Simulation summary

aqueous reaction Si(OH)3-N(SiH3)2 + HF + H3PO4 (Si–N cleavage, silicon nitride cluster model), 3 further explicit waters, etchant at 1 mol/L, its parts already together, associative path by LC-ωPBE-D3(BJ)/SMD//B3LYP-D4 (remark: this method missed its lab check) -> ΔG(INT3, adduct) vs. separated reactants at 25 °C 35.5 kJ/mol, ΔG‡ of TS4 (H transfer) measured from the separated reactants at 25 °C 41.1 kJ/mol, ΔG of adduct intermediate IM4 with respect to the separate reactants at 25 °C 6.6 kJ/mol, Gibbs free energy at 25 °C of the fifth transition structure (breaking Si–N bond) referenced to the infinitely separated reactants 12.0 kJ/mol, product-complex free energy at 25 °C, referenced to the free reactants -28.1 kJ/mol
zinc-blende InSb, substitutional F impurity at the Sb site, in the growth that favours it most, with chemical potentials relative to the elements of -3.79 eV for F and -0.41 eV for Sb by r2SCAN+rVV10 with HSE06 band edges (remark: an unsure finite-size correction; not checked against measurements) -> formation energy at the VBM for charge state +2 1.59 eV, formation energy at the VBM for charge state 0 1.80 eV, formation energy at the VBM for charge state -2 2.93 eV, defect formation enthalpy with the Fermi energy at midgap 1.80 eV
adsorbed H2 on bare Co(0001), coverage 1.19 per nm², intact by rev-vdW-DF2 (remark: the same calculation in r2SCAN+rVV10 missed its lab check; partly dissociated, with a bond stretched by over 18%; at best metastable, as a reacted form is lower in r2SCAN+rVV10) -> ΔE_ads (negative means binding) -0.28 eV
V_O near the a-HfO2/a-In2O3 interface, 2.4 Å into the amorphous In2O3 from interface 1, total charge +2, reaction: H in the O vacancy + H on a nearby anion → the vacancy + H2 by HISS (remark: one path at one site in one model; an end point may not be fully relaxed; may include a change elsewhere in the stack; not checked against measurements) -> reverse barrier 0.42 eV
gas-phase dissociative ionization e⁻ + ZnMeI → ZnMe + I⁺ + 2 e⁻ by CCSD(T)//ωB97X-D3(BJ) (remark: not checked against measurements) -> reaction threshold energy from thermochemistry at 0 K 13.76 eV
loss of Br⁻ from GaFBr2 on gas-phase electron attachment to leave neutral GaFBr by ωB97M-V//ωB97X-D3(BJ) (remark: not checked against measurements) -> reaction threshold energy from thermochemistry at 0 K 0.19 eV
free pair of neutral chlorine and manganese atoms, lowest electronic state found by scalar-relativistic r2SCAN -> energy of the next electron configuration found above the lowest at 0.4 Å separation 0.97 eV, energy of the next electron configuration found above the lowest at 0.7 Å separation 0.57 eV, energy of the next electron configuration found above the lowest at 1 Å separation 0.40 eV, energy of the next electron configuration found above the lowest at 1.1 Å separation 0.44 eV, energy of the next electron configuration found above the lowest at 1.2 Å separation 0.55 eV, energy of the next electron configuration found above the lowest at 1.3 Å separation 0.95 eV
TaHCl⁺ formation from gas-phase TaHCl2 (e⁻ + TaHCl2 → TaHCl⁺ + Cl + 2e⁻) by r2SCAN-D4//ωB97X-D3(BJ) (remark: not checked against measurements) -> reaction threshold energy from thermochemistry at 0 K 12.79 eV
amorphous Si3N4 with 4.3 NH2 and 4.3 NH per 100 Å² of surface, (cyclopentadienyl)tris(dimethylamido)hafnium adsorbed on a full inhibitor layer of 2,2,6,6-tetramethyl-3,5-heptanedione (enol) (bound by Hthd + NH2* → C11H19O2* + NH3; 1.7 per nm²), less one molecule per cell,, 1.16 nm² cell by transition-state theory on ωB97M-V//r2SCAN+rVV10 (remark: not checked against measurements; one patch of a glass that a learned potential made; the reference layer relaxed to a lower form; the slab has a lower form; with estimated vibrations) -> Arrhenius desorption activation energy of the intact molecule at 250 °C 0.96 eV, log10 of the molecular desorption rate constant in s⁻¹ at 150 °C 7.7, log10 of the molecular desorption rate constant in s⁻¹ at 250 °C 9.9, log10 of the molecular desorption rate constant in s⁻¹ at 350 °C 11.3
amorphous InGaZnO4 (cooled at 270 K/ps), O atom (bonded to 1 Ga and 2 Zn; 3.92 Å from the defect) at interstitial H (charge -1; as H on metal; nearest metals Ga at 1.6 Å, Ga at 2.0 Å, In at 2.6 Å, Zn at 3.5 Å and Zn at 3.5 Å) by HSE06 on r2SCAN geometries (remark: such values missed their lab check; a learned potential made the glass; usually not the lowest form at this charge) -> ¹⁷O NMR quadrupolar coupling parameter C_Q 5.05 MHz
intermetallic Li2AgSn (space group F-43m, No. 216) by RPBE + Boltzmann transport (remark: the same calculation in r2SCAN missed its lab check) -> EMFP at 295 K (ρλ product / phonon-limited resistivity) 11.7 nm, current-weighted electron MFP at 295 K 12.3 nm
amorphous InGaZnO_x (In/Ga/Zn molar ratio 2/3/1), In atom (bonded to 6 O; 3.89 Å from the defect) at an O vacancy (charge 0; the missing O was bonded to 1 In and 2 Ga; nearest metals Ga at 1.5 Å, Ga at 1.5 Å, In at 2.3 Å, Ga at 2.7 Å and Ga at 3.5 Å) by r2SCAN (remark: such values missed their lab check, which had only other elements; a learned potential made the glass) -> ¹¹⁵In nuclear quadrupole coupling constant (C_Q) 308 MHz, electric field gradient asymmetry parameter 0.62